Simulation summary

Task: estimate the r2SCAN result for SnZn4S5 [R3m].
Answer: electron effective mass 0.58 electron masses

Q: What does PBE give for cubic BaTiO3 [Pm-3m]?
A: The electron effective mass is 0.59 electron masses.
In the lab, BaTiO3 (P4mm) shows an electron mass of 6.5 m_e (n-type).